Calculated properties

[r2SCAN meta-GGA] Σ43 (335)[1-10] symmetric tilt grain boundary in rock-salt HfN (remark: not checked against measurements): ideal fracture energy referenced to plain, relaxed crystal surfaces = 3.09 J/m2, work of cohesion of the perfect crystal across the grain-boundary planes = 4.93 J/m2
[PBEsol ΔSCF on r²SCAN+rVV10 geometries] clean InAs(110) surface, surface In atom (bonded to 3 As; 0.7 Å below the surface's top heavy atom; one of 6 alike) (remark: its calibration, in a metal, may not carry over): EB(In 3d5/2) (E_vac = 0, calibrated to one experimental line) = 449.20 eV
[scalar-relativistic ωB97M-V] isolated neutral Re–Au diatomic system, lowest electronic state found, unrestricted calculation (remark: unlike r2SCAN's): N↑ − N↓ at 1.1 Å separation = 2, N↑ − N↓ at 1.4 Å separation = 0.00, N↑ − N↓ at 1.5 Å separation = 0.00, N↑ − N↓ at 2 Å separation = 4, N↑ − N↓ at 2.2 Å separation = 4
[RPBE on r²SCAN geometries] titanium nitride (Ti2N) (space group P42/mnm, #136), Mn diffusion by exchange with a vacancy, Ti-site substitutional–vacancy pair, vacancy also on the Ti site (remark: not checked against measurements; activation energies built on it missed their lab check): barrier to migration parallel to the (001) plane = 2.16 eV, upper bound on the 3D migration barrier = 2.24 eV, energy of the highest solute–vacancy exchange transition state above the lowest-energy solute–vacancy pair = 1.72 eV
[RPBE + transition-state theory with r²SCAN vibrations] Al3V (space group I4/mmm), stoichiometric crystal, D022 structure (remark: the same calculation in r2SCAN missed its lab check on diffusion in compounds; a lower path may exist): Ea(Al, ∥ c, 300 °C) for net transport, non-tracer = 2.71 eV, log10 D_Al (cm²/s) at 100 °C, ∥ c, net transport, not tracer = -37.2, log10 D_Al (cm²/s) at 300 °C, ∥ c, net transport, not tracer = -24.5, log10 D_Al (cm²/s) at 400 °C, ∥ c, net transport, not tracer = -20.9
[PBE0-D3(BJ)//ωB97X-D3(BJ)] gas-phase dissociative electron attachment e⁻ + Se(NH2)(NEtMe) → Se(NH2) + NEtMe⁻ (remark: not checked against measurements): thermodynamic threshold (T = 0 K) = 1.34 eV
[r²SCAN+rVV10] one S atom on unsupported monolayer graphene containing a six-atom ring vacancy with substitutional O at its 6 edge sites, translocation transition state: total magnetic moment = 2 μ_B
[CCSD(T)//ωB97X-D3(BJ)] dissociative electron attachment to gas-phase GeHCl yielding GeH⁻ + Cl (remark: not checked against measurements): thermodynamic threshold (T = 0 K) = 2.82 eV
[r²SCAN ΔSCF on r²SCAN+rVV10 geometries] clean Ir(111) surface, C atom (in C14H17Ru; bonded to 3 C and Ru) of reacted Ru(EtCp)2 (split into C14H17Ru (on Ir) and H (on Ir)), surface coverage 0.98 nm⁻² (remark: not checked against measurements; other products may be lower): core-level C 1s binding-energy shift (relative to C bonded to 3 C and Ru in gaseous Ru(EtCp)2, after adding the adsorbate-free surface's work function) = 0.36 eV, initial-state part of the C 1s shift (relative to C bonded to 3 C and Ru in gaseous Ru(EtCp)2, after adding the adsorbate-free surface's work function) = 2.37 eV, final-state (screening) part of the C 1s shift (relative to C bonded to 3 C and Ru in gaseous Ru(EtCp)2, after adding the adsorbate-free surface's work function) = -2.01 eV
[LAK on r²SCAN geometries] a-InGaZnO (In:Ga:Zn = 2:2:1), O atom (bonded to 2 In and 1 Ga; 3.91 Å from the defect) at interstitial H (charge +1; as a hydroxyl; nearest metals Ga at 2.3 Å, Ga at 2.5 Å, Ga at 2.6 Å, In at 2.7 Å and In at 3.5 Å) (remark: such values missed their lab check; a learned potential made the glass; includes a lasting rearrangement of the glass): ¹⁷O C_Q = 5.09 MHz
[ωB97M-V//ωB97X-D3(BJ)] gas-phase oxidative addition of SiH4 to Ir(Me-amd)(CO)2 to give IrH(Me-amd)(SiH3)(CO)2, Me-amd: N,N'-dimethylacetamidinate (remark: this method missed its lab check on transition metals' reaction enthalpies): heat of reaction ΔH at 298 K = -61.2 kJ/mol, reaction Gibbs energy ΔrG at 100 °C and 1 bar = -5.6 kJ/mol, reaction Gibbs energy ΔrG at 200 °C and 1 bar = 9.4 kJ/mol, reaction Gibbs energy ΔrG at 300 °C and 1 bar = 24.3 kJ/mol, reaction Gibbs energy ΔrG at 400 °C and 1 bar = 39.0 kJ/mol
[transition-state theory on r²SCAN+rVV10] bare Mo(110), reaction Ru(EtCp)2 → C14H17Ru* + H* (by C-H scission; Ru(EtCp)2 = bis(ethylcyclopentadienyl)ruthenium) at a full inhibitor layer of trimethoxy(propyl)silane (bound by Si(nPr)(OMe)3 → SiC5H13O2* + CH2O* + ½ H2; 2.0 per nm²), 1.54 nm² cell, gas at 10 Pa (remark: not checked against measurements; an unconfirmed saddle; with estimated vibrations): Arrhenius activation energy Ea with the adsorbed state as initial state, T = 250 °C = 0.71 eV, log10(A / s⁻¹) for the reaction from the adsorbed state at 250 °C = 12.9, lg(k/s⁻¹) for the reaction starting from the adsorbed state, 250 °C = 6.1, log10 of the reverse rate constant in s⁻¹ at 250 °C = 4.9, log10 of the reactive sticking coefficient at 250 °C = -5.7
[HSE06 hybrid DFT] alpha-TeO2, Na on the Te site (remark: the host's gap may be too narrow): (+1/−1) level relative to the valence band maximum = 1.21 eV, (+1/−1) level's depth below the conduction band minimum = 3.00 eV, (−1/−3) level relative to the valence band maximum = 1.43 eV, (−1/−3) level's depth below the conduction band minimum = 2.77 eV
[ωB97M-V//ωB97X-D3(BJ)] gas-phase dissociative ionization e⁻ + InH2(SMe) → InH2 + SMe⁺ + 2 e⁻ (remark: not checked against measurements): thermodynamic threshold (T = 0 K) = 12.30 eV
[transition-state theory on HSE06-D3(BJ)//r²SCAN+rVV10] clean Si0.25Ge0.75(001)-2×1, strained to the lattice of Si (−3.0%), reaction SiH4(g) → SiH3* + H* (dissociative adsorption) at the two atoms of one dimer (bare Si and bare Si), 2.36 nm² cell (remark: r2SCAN+rVV10 missed its lab check on barriers; one random arrangement of the alloy): decadic logarithm of the rate per available site in 1/s, from the gas phase over the barrier, at 1 Torr and 300 °C = 3.4, decadic logarithm of the rate per available site in 1/s, from the gas phase over the barrier, at 1 Torr and 400 °C = 3.4, decadic logarithm of the rate per available site in 1/s, from the gas phase over the barrier, at 1 Torr and 500 °C = 3.3, log10(k/s⁻¹) from the adsorbed state at 300 °C = 9.2, log10(k/s⁻¹) from the adsorbed state at 400 °C = 9.6, log10(k/s⁻¹) from the adsorbed state at 500 °C = 9.9
[r²SCAN+rVV10] substitutional Mg on the Hf site with a paired O vacancy at the 180° domain boundary on the (010) plane in polar Pca2₁ Hf0.5Zr0.5O2, with the tetragonal pattern reversed and the polar layers in register, which is locally Pbca, cations ordered in planes that alternate along c, charge 0, defect at (0, 0, 0) and (0.25, -0.25, 0.25) of the non-polar parent's cell, 3-fold O site, one defect per 53 Å² of wall (remark: not checked against measurements): binding energy between defect and domain wall, Eb > 0 for attraction = 0.029 eV, magnitude of the energy change of the defect from one domain to the other = 0.001 eV
[r2SCAN meta-GGA] tantalum carbide (TaC) (space group Fm-3m, #225), (111) facet, asymmetric 15.5 Å slab cleaved across an interlayer gap of 1.29 Å to expose carbon and tantalum faces, positions optimized in the 1×1 cell, tantalum face, Ta lying 2.44 Å deeper than the outermost atom: atomic displacement along the outward surface normal from the bulk-truncated position = 0.04 Å, lateral displacement relative to the bulk-terminated position = 0.00 Å, QTAIM atomic charge = 1.88 e, shortest Ta-C interatomic distance = 2.247 Å
[PBEsol on r²SCAN+rVV10 geometries] Y in place of Hf at the 180° domain wall on (010) in polar orthorhombic (Pca21) Hf0.5Zr0.5O2, with the tetragonal pattern kept and the polar layers in register, cations ordered in planes that alternate along c, at -2% biaxial strain across the polar axis, charge -1, defect at (0, 0, 0) of the non-polar parent's cell, one defect per 53 Å² of wall, wall moving with oxygen staying in its cation tetrahedron (remark: not checked against measurements): ΔE‡ for motion of the undefected domain wall, same area of wall = 0.130 eV
[r2SCAN meta-GGA] amorphous Ga-Zn-O with Ga:Zn = 1:2, O atom (bonded to 1 Ga and 2 Zn; 3.91 Å from the defect) at an O vacancy holding two H (charge 0; as two H on metals; the missing O was bonded to 1 Ga and 3 Zn; nearest metals Zn at 1.6 Å, Ga at 1.9 Å, Zn at 1.9 Å, Zn at 3.0 Å and Zn at 3.2 Å) (remark: such values missed their lab check; a learned potential made the glass): ¹⁷O C_Q = 4.38 MHz, quadrupolar asymmetry parameter ηQ = 0.59
[ωB97M-V/C-PCM//B3LYP-D4] Si-Ge bond breaking by H2O in the water-solvated SiH(GeH3)F-GeH3 cluster model of SiGe, 3 additional explicit water molecules, pure water, associative mechanism (remark: this method missed its lab check; ωB97M-V's barriers for Ge and SiGe are far above those from measured etch rates): ΔG‡ at 25 °C (maximum rise in G from the reactants or any prior minimum) = 87.0 kJ/mol, log10 k (Eyring, per bond, k in s⁻¹, 25 °C, pure water) = -2.4
[scalar-relativistic r²SCAN] isolated neutral Sc–Sb diatomic system, zero of energy at infinitely separated atoms, lowest electronic state obtained (remark: not checked against measurements): potential energy of interaction with the atoms 0.25 Å apart = 10957.0 eV, potential energy of interaction with the atoms 0.3 Å apart = 7128.3 eV, potential energy of interaction with the atoms 0.35 Å apart = 4805.8 eV, potential energy of interaction with the atoms 0.4 Å apart = 3372.8 eV, potential energy of interaction with the atoms 0.45 Å apart = 2448.8 eV, potential energy of interaction with the atoms 0.5 Å apart = 1830.4 eV
[r²SCAN+rVV10] TaCl5 on clean β-Ga2O3(010), undissociated, 0.73 molecules/nm² (remark: not checked against measurements; partly dissociated, with a bond stretched by over 18%; the surface is metastable, as it has a lower form; at best metastable, as a reacted form is lower in r2SCAN+rVV10): electronic adsorption energy ΔE_ads, exothermic negative = -3.78 eV
[HSE06 hybrid DFT] alpha-quartz SiO2 (space group P3221, #154), F on the O site adjacent to interstitial H, charge +1, spin 1/2, about C1 symmetry, nucleus: Si with 3 O at 1.57 to 1.59 Å and 1 F at 1.79 Å, 1.98 Å from the atom with the most spin (remark: this charge is never the stable one; the isotropic part lacks core polarization): ²⁹Si isotropic hyperfine coupling constant = 22.8 MHz, b(²⁹Si) (A∥ = a + 2b) = -3.01 MHz
[TASK on r²SCAN geometries] GaN (space group P63mc) doped with 1.2×10²¹ cm⁻³ Si (2.78% of the N sublattice), periodically doped with neutral impurities, r2SCAN cell parameters from before doping, excluding SOC (remark: not checked against measurements; the valence band edge is ill-defined): theoretical mean energy of the second-lowest minority-spin impurity band in the gap (above the valence band edge) = 1.31 eV, theoretical bottom of the second-lowest minority-spin impurity band in the gap (above the valence band edge) = 1.18 eV, theoretical top of the second-lowest minority-spin impurity band in the gap (above the valence band edge) = 1.49 eV, filling of the second-lowest minority-spin impurity band in the gap = 13 %, share on Si of the second-lowest minority-spin impurity band in the gap = 22 %, fraction of the second-lowest minority-spin in-gap impurity band localized on the neighbors of Si = 28 %